Simulation summary

crystal, space group, method, permittivity at 633 nm (ε1), permittivity at 633 nm (ε2)
Ca4Pt, Cmce, r2SCAN+rVV10, -8.1, 6.7